{"compound": "pseudobrookite magnesium dititanate(001) surface", "system": "5.0 Å film", "method": "r²SCAN", "electron affinity χ [eV]": 3.0}
{"compound": "hexagonal germanium dioxide(0001) surface", "system": "9.4 Å film", "method": "GGA-PBE", "electron affinity χ [eV]": 5.1}
{"compound": "stishovite (SiO2)", "space_group": "P42/mnm", "system": "(110) surface, 5.9 Å film", "measured": "SiO2 (phase not stated): electron affinity 0.9 eV", "method": "LDA", "electron affinity χ [eV]": 4.3}
{"compound": "tetragonal SiS2", "space_group": "I-42d", "system": "(110) surface, 12.0 Å film", "method": "HSE06@PBE", "electron affinity χ [eV]": 3.9}